Simulation summary

formula, method, minimum bond length from adsorbed-species carbon to surface ruthenium [Å], minimum bond length from adsorbed-species oxygen to surface ruthenium [Å], longest intra-adsorbate C-C bond length [Å], d_max(C-O) within the adsorbate [Å], d_max(C-F) within the adsorbate [Å]
CC(O)CHC(CF3)O adsorbed on the Ru(0001) surface, rev-vdW-DF2, 1.99, 2.15, 1.53, 1.37, 1.36